PBEsol predicts that Y2Ag2Te3Se (Cm) has a bulk modulus of 48 GPa.

MACE-MPA-0+D3(BJ) (machine-learned potential) gives Mg2Zn3STe4 (R3m) a bulk modulus of 50 GPa.

PBEsol gives KNbTe2 (P63/mmc) a bulk modulus of 48 GPa.

PET-OMat-S (machine-learned potential) gives TiPtPdZn (I-4m2) a bulk modulus of 177 GPa.

PBEsol predicts that Zn5CdS2Se4 (P1) has a bulk modulus of 66 GPa.

PBEsol gives SrSc2HfO6 (R3) a bulk modulus of 153 GPa.

r2SCAN+rVV10 predicts that Mo3Te5Se (R3) has a bulk modulus of 38 GPa.

PET-MAD-S 1.6+D3(BJ) (machine-learned potential) predicts that Mg2Al2S2Se3 (P-3m1) has a bulk modulus of 43 GPa.